* GeCl4 [I-42m], at 6 GPa: HSE06+D3 (remark: doubtful) m_h* (harmonic average over directions) 0.991 m_e